First-principles data

HSE06 + one-dimensional multiphonon theory run on cubic gallium monoarsenide, point defect Sb_Ga, overall spin moment 1 μB when the defect charge is +1, 0 μB when it is 0 (remark: such values missed their lab check badly, and real capture can be far faster) finished: direct multiphonon-emission cross section for conduction-band electron capture at 300 K, q = +1 = 1.4e-13 cm², direct multiphonon-emission cross section for conduction-band electron capture at 150 K, q = +1 = 1.3e-13 cm², direct multiphonon-emission cross section for conduction-band electron capture at 450 K, q = +1 = 1.2e-13 cm², direct multiphonon electron capture coefficient at 300 K for the defect in charge state +1 = 6.6e-06 cm³/s, Ea of the electron capture cross section around 300 K, defect initially in charge state +1 = 0.00 eV